Simulation summary

r2SCAN meta-GGA gives orthorhombic Au4Ba in Cmcm a net magnetic moment of 0.00 μB per atom.
r²SCAN+rVV10 predicts that PdBiAs in P213 has a net magnetic moment of 0.00 μB per atom.
r²SCAN+rVV10 gives orthorhombic rubidium metasilicate (Rb2SiO3) in Cmcm a net magnetic moment of 0.00 μB per atom.
r2SCAN meta-GGA predicts that orthorhombic sodium dihydrogen phosphide (NaPH2) in Imm2 has a net magnetic moment of 0.00 μB per atom.
r2SCAN meta-GGA predicts that trigonal Li4BH4Cl3 in P31c has a net magnetic moment of 0.00 μB per atom.
r2SCAN meta-GGA predicts that hexagonal Al3BC in P63/mmc has a net magnetic moment of 0.00 μB per atom.
r2SCAN meta-GGA predicts that beta-lithium metatitanate in C2/c has a net magnetic moment of 0.00 μB per atom.
r2SCAN meta-GGA predicts that monoclinic Ru2PaLa4 in C2/c has a net magnetic moment of 0.00 μB per atom.
r2SCAN meta-GGA gives delta-titanium hydride in Fm-3m (remark: the magnetic order is undecided) a net magnetic moment of 0.08 μB per atom.
r²SCAN+rVV10 predicts that HfBF in P-3m1 has a net magnetic moment of 0.00 μB per atom.
r2SCAN meta-GGA predicts that hexagonal RhCaH3 in P63/mmc has a net magnetic moment of 0.00 μB per atom.
r2SCAN meta-GGA predicts that cubic Be15Cu8Hf6 in Fm-3m has a net magnetic moment of 0.00 μB per atom.